First-principles data

formula; theory; W_sep [J/m^2]; closest atomic contact across the interface [Å]; contact potential difference Φ(film) − Φ(substrate) [eV]
Pm-3m HfIr3(110) on P4/mmm MnIr(112); r2SCAN+rVV10; 6.48; 2.64; 0.51